Calculated properties

compound & symmetry & case & method & result \\
\hline
NbV₂Mo & No. 123 & neutral antisite niobium on the molybdenum sublattice, 32-atom supercell & r2SCAN & density of electronic states g(E) within roughly 0.4 eV on either side of the Fermi level 1.276 states/eV per atom \\
VZn3Ga3 & R-3m & Ni substituting for Zn, 1 in 12 & OFR2 & density of electronic states g(E) within roughly 0.4 eV on either side of the Fermi level 0.276 states/eV per atom \\
La2Zn3GaGe4 & P-4m2 & neutral Zn-on-La antisite, 30-atom cell & r2SCAN & density of electronic states g(E) within roughly 0.4 eV on either side of the Fermi level 0.271 states/eV per atom \\
Mn₄Fe₂Pd₂Co₃Ni & No. 107 & - & PBEsol & density of electronic states g(E) within roughly 0.4 eV on either side of the Fermi level 0.852 states/eV per atom; degree of spin polarisation around EF 0.26 %; maximum local spin moment 3.512 μB; ΔH_mix relative to Mn₂FePdNi₂ (P4mm) and Mn₂FePdCo₂ (P4mm) -3.381 meV per atom \\